DFT results

Zr<sub>5</sub>Nb [C2/m] by MACE-MPA-0 (machine-learned potential) → formation energy from the elements 0.06 eV/atom
InGaAsBi [I2<sub>1</sub>2<sub>1</sub>2<sub>1</sub>] by PET-OMAD-S (machine-learned potential) → formation energy from the elements -0.05 eV/atom
ordered CdS<sub>0.4</sub>Se<sub>0.4</sub>Te<sub>0.2</sub> [I-4m2] by DFT-HSE06 → formation energy from the elements -0.72 eV/atom
Y4Te3SeS3 [C2] by DFT-HSE06 (remark: doubtful: it includes the strain energy of another functional's geometry) → formation energy from the elements -1.91 eV/atom